DFT results

Q: What does TASK give for oxygen vacancy near the a-Al2O3/a-InGa3Zn2O8 interface (1.9 Å into the amorphous Al2O3 from interface 2, at a site bonded to 2 Al) (remark: one site in one model; a metastable level in HSE06; not converged with the cell's size; the same calculation in HSE06 missed its lab check)?
A: The Fermi level above the amorphous InGa3Zn2O8 VBM at which charge states +1 and 0 have equal formation energy is 2.70 eV.